[r2SCAN+rVV10] CsC8Te in P-1: incompressibility = 61 GPa
[r2SCAN] SrHfPd2 in P4/mmm, No. 123: V/N = 21.7 Å3/atom
[the study of adsorption in BEEF-vdW (on RPBE's structures)] Hf4Al3Ge5(001) surface in Pmm2, No. 25, slab: large: BEEF-vdW ensemble spread of the H* binding energy = 0.07 eV, BEEF-vdW ensemble spread of the S* binding energy = 0.15 eV, spread of the difference between the H* and S* binding energies across the BEEF-vdW ensemble = 0.18 eV
[r2SCAN+rVV10] KNaSrTeI2 in Ibam: splitting between the lowest and next conduction bands at the conduction band minimum = 0.17 eV, smallest energy separation to the next band among states near the valence band maximum = 0.08 eV, minimum eigenvalue of the hole effective-mass tensor = 0.38 m_e, magnitude of the exchange splitting of the valence band edge = 0.00 eV, energy separation between the highest and second-highest valence bands at the VBM k-point = 0.15 eV
[r2SCAN+rVV10] Ga3IO8 in Cmmm, (010) surface: ionization energy (IE) calculated with a semilocal XC functional = 7.89 eV, semi-local DFT electron affinity (EA) = 6.93 eV
[r2SCAN] Hf2O3(OH)2 in P2_1/c, No. 14: V/N = 9.7 Å3/atom
[r2SCAN] Si(CN2)2 in I4_122, No. 98: calculated band-gap energy = 4.52 eV
[rev-vdW-DF2] Nb7PdSe in P4/nmm, No. 129: ρ_calc = 8.63 g/cc, E_hull (compound itself excluded from the hull) = 17 meV atom⁻¹, total DOS at the Fermi energy = 0.87 per eV per atom